At the a collision-limit estimate on PBE0-D3(BJ) level, the gas-phase reaction GaBr3(thf) → GaBr3 + THF (thf: tetrahydrofuran) (remark: not checked against measurements) shows a log10 of the upper limit to the high-pressure-limit rate constant (s⁻¹) at 200 °C of 7.2, a log10 of the upper limit to the high-pressure-limit rate constant (s⁻¹) at 300 °C of 9.1 and a log10 of the upper limit to the high-pressure-limit rate constant (s⁻¹) at 400 °C of 10.5.

According to scalar-relativistic ωB97M-V, the isolated neutral Li–Lu diatomic system (lowest state identified, atoms colliding head-on, vs. initial relative kinetic energy) (remark: not checked against measurements) has a closest-approach distance at 1000 eV of 0.3438 Å and a closest-approach distance at 3000 eV of 0.2168 Å.

According to ωB97M-V//ωB97X-D3(BJ), loss of Cl⁻ from gaseous SnCl₃(O₂CH)⁻ to give SnCl₂(O₂CH) (remark: not checked against measurements) has an energy of dissociation at 0 K of 2.31 eV.

According to transition-state theory on r2SCAN+rVV10, the reaction Hf(NMe2)4 → C8H23HfN4* + H* (by C-H scission; Hf(NMe2)4 = tetrakis(dimethylamido)hafnium) at a full inhibitor layer of thiophene (bound by thiophene → C4H3S* + ½ H2; 4.7 per nm²) on pristine Cu(111) (surface cell area 1.48 nm², p = 10 Pa) (remark: not checked against measurements; a product has no bond to the surface, and might desorb; an unconfirmed saddle; the inhibitors move aside, over an unknown barrier; with estimated vibrations) has a log10 of the back-reaction rate constant in s⁻¹ at 250 °C of 8.3.

According to r2SCAN+rVV10, one N2 molecule in carbon-doped oxide (SiCOH) with two CH3 for every three Si (amorphous Si₂₇C₁₈O₄₅H₅₄ model) (remark: not checked against measurements; the glass is a bond-switching model) has a dissolution energy at the most favourable site (referenced to the free gas, negative for binding, 5-cell median) of -0.24 eV and a zero-point-corrected solution energy at the lowest-energy site (gas-phase reference, negative when bound, median over 5 cells) of -0.21 eV.

At the HSE06 level, Ti_Hf in an amorphous-HfO₂ stack with TiN(001) electrodes on both sides (site coordinated to 1 N and 5 O, 2.1 Å from the electrode's surface plane at interface 1, 8.6×10¹³ cm⁻²) (remark: one site in one model) shows a defect-induced gain in Bader electrons of the electrode of -0.45 and a Bader effective charge of the Ti atom (negative = electrons gained) of 2.04 e.

According to r2SCAN + Boltzmann transport, CaZn₂Al₂ (space group No. 139) (remark: this method missed its lab check) has a phonon-limited electrical resistivity along a at 673 K of 18.8 μΩ cm, a ρ_ph along the c axis at 673 K of 25.7 μΩ cm and an average electrical resistivity over crystal directions at 673 K, phonon scattering only of 20.7 μΩ cm.

At the RPBE on r2SCAN geometries level, dissolved Mn in ZrN (space group Fm-3m) (rich limits set by the pure elements or spontaneous vacancies, ignoring other compounds) (remark: not checked against measurements) shows an equilibrium activation energy for diffusion by the interstitial mechanism, relative to its most stable site (Zr-rich limit) of 4.50 eV and an equilibrium activation energy for diffusion by the interstitial mechanism, relative to its most stable site (N-rich limit) of 6.47 eV.

According to ωB97X-D3(BJ), the gas-phase abstraction Ru(chd)(CO)3 + NH2 → Ru(cyclo[CH2CHCHCHCHCH])(CO)3 + NH3 (chd: 1,3-cyclohexadiene) has a C–H bond distance (reacting bond, first reactant) of 1.10 Å, a Mayer's bond order for the reacting carbon-hydrogen bond in the first-listed reactant of 0.94, a q_Hirshfeld(Ru) in the first reactant of 0.28 e and a C Hirshfeld charge (reaction site, first reactant) of -0.08 e.

According to harmonic transition-state theory on RPBE//rev-vdW-DF2, the elementary step Ta(CH₃)₂Cl₂* + * → Ta(CH₃)₂Cl* + Cl* on Al₃Ta(110) with Al termination has a log10 of the forward rate coefficient in s⁻¹ at 200 °C of 8.2, a log10 of the forward rate coefficient in s⁻¹ at 300 °C of 9.0, a log10 of the forward rate coefficient in s⁻¹ at 400 °C of 9.6 and a log10 of the reverse reaction rate per site in s⁻¹ at unit coverages and 300 °C of 9.2.

At the G0W0@r2SCAN + r2SCAN relaxation energies level, S on O's site in α-quartz SiO2 (space group P3221) (remark: the host's gap may be too narrow; the carriers probably lie mostly on the host's atoms; not converged with the cell's size; not checked against measurements) shows a (+/0) donor level above the valence band of 2.55 eV.

At the r2SCAN+rVV10//rev-vdW-DF2 level, RuI₂* dissociation to RuI* + I* at the (0001) surface of ruthenium (remark: the same calculation in rev-vdW-DF2 missed its lab check) shows an energy barrier for the surface reaction from the adsorbed initial state of 0.05 eV.